Calculated properties

DFT (r2SCAN) gives Sb at the Σ7 symmetric tilt grain boundary with [0001] tilt axis and (21-30) boundary plane in hcp Ru (one impurity atom per 0.61 nm²) (remark: this method missed its lab check) an E_seg,min (from a bulk Ru substitutional site, negative if bound) of -1.40 eV.